First-principles data

- Ca2MgO3 (space group P-3m1), Eu on Ca's site: r2SCAN with HSE06 band edges (+1/+2) thermodynamic transition level above the valence band edge 0.51 eV, (+1/+2) thermodynamic transition level below the conduction band edge 5.22 eV, (0/+1) thermodynamic transition level above the valence band edge 3.27 eV, (0/+1) thermodynamic transition level below the conduction band edge 2.46 eV
- rhombohedral Ge1 In1 Te3 (space group R-3), (10-14) surface, Te termination above InTe and Ge, from the bulk band edges: r2SCAN+rVV10 CBM depth below vacuum 4.6 eV
- L12 TiAl3, Ge at infinite dilution: r²SCAN (remark: it replaces Al; with a chemical potential of -0.22 eV for the replaced atom) enthalpy of solution from the pure element 0.49 eV
- monoclinic Cs3 F6 N3 O9 Sb2 (space group C2/c), (100) surface, O termination above O and CsNF, from the bulk band edges: r²SCAN CBM depth below vacuum 2.8 eV
- Sn2As2Te5 (space group P-3m1), Te vacancy, site 2d at 1/3 2/3 0.42: HSE06 (remark: further charges may be stable) (0/+2) thermodynamic transition level above the valence band edge 0.15 eV, (0/+2) thermodynamic transition level below the conduction band edge 0.15 eV
- monoclinic Ge1 Si3 Ti4 (space group P21/m), (014) surface, GeSi3 termination above 4 Ti: r²SCAN E_surf 1.5 J m⁻²
- NASICON-type SrZr4(PO4)6, Sr_Zr, growth environment most conducive to this defect, lattice site 6c (0, 0, 0.15): r2SCAN with HSE06 band edges (remark: further charges may be stable) E_form (EF at midgap) 1.13 eV
- monoclinic Cu2 Hg1 S1 Si1 Te3 (space group Cm), Va_Si, defect formation energy minimized over growth conditions: r2SCAN+rVV10 with HSE06 band edges E_f(q = +2, EF = E_VBM) 1.84 eV, E_f(q = +1, EF = E_VBM) 2.25 eV, E_f(q = 0, EF = E_VBM) 1.91 eV, E_f(q = -1, EF = E_VBM) 2.58 eV, E_f(q = -3, EF = E_VBM) 3.58 eV, E_f(q = -4, EF = E_VBM) 4.92 eV
- tetragonal KHF2, (100) surface, a half-occupied layer of KH termination above F, from the bulk band edges: r²SCAN E_vac − E_VBM 7.8 eV
- hexagonal C1 Mg1 N2 (space group P63/mmc), Va_N: r2SCAN with HSE06 band edges free-to-bound emission linewidth at 300 K (hole capture in charge state 0) 0.91 eV
- β-ZnP2 (space group P21/c): r²SCAN E_above_hull 0.0 meV atom⁻¹, energy of cohesion 3.08 eV atom⁻¹, ρ 3.59 g cm⁻³ [experiment: density 3.55 g/cm³ (β, monoclinic)]
- rhombohedral titanium carbide (Ti2C) (space group R-3m), (0001) surface, Ti termination above C: r²SCAN E_surf 2.0 J m⁻²
- zincblende GaP, Mo_i migration, q=0: r²SCAN (remark: If the spin changes on the way, to 4 unpaired electrons, the barrier in r2SCAN could be as low as 1.72 eV; If the spin changes on the way, to 4 unpaired electrons, the barrier in HSE06 could be as low as 1.74 eV; If the spin changes on the way, to 2 unpaired electrons, the barrier in r2SCAN in the smaller cell could be as low as 2.10 eV) activation energy for 3D migration 2.35 eV
- InAl2As3 (space group Cc), interstitial H, in the growth that favours it most: r2SCAN+rVV10 with HSE06 band edges E_f(q = +1, EF = E_VBM) 1.10 eV, E_f(q = 0, EF = E_VBM) 2.73 eV, E_f(q = -1, EF = E_VBM) 2.95 eV
- HfO2 (space group Pca21), Y on Hf's site next to Y on Hf's site: HSE06 metastable (−1/0) thermodynamic transition level above the valence band edge 0.88 eV, metastable (−1/0) thermodynamic transition level below the conduction band edge 5.21 eV, metastable (−2/−1) thermodynamic transition level above the valence band edge 0.74 eV, metastable (−2/−1) thermodynamic transition level below the conduction band edge 5.35 eV
- rhombohedral As2 Ba3 O8 (space group R-3m), Si_As: HSE06 (−1/0) thermodynamic transition level above the valence band edge 1.42 eV, (−1/0) thermodynamic transition level below the conduction band edge 4.86 eV